First-principles data

A surface Ni atom (bonded to 4 Si, and to Mg of the adsorbate; level with the adsorbate-free surface's top heavy atom) beside reacted MgCp2 (split into C5H5Mg (on Ni) and C5H5 (on Ni and Si)) on pristine NiSi(010) in the Pnma setting with b as the smallest lattice parameter (surface coverage 0.89 nm⁻²) was studied in PBEsol ΔSCF on r²SCAN+rVV10 geometries (remark: its lab check passed, but had no case like this; the thin slab distorts; the surface is metastable, as it has a lower form; other products may be lower), where its Ni 2p3/2 CLS relative to the substrate component equals -0.63 eV.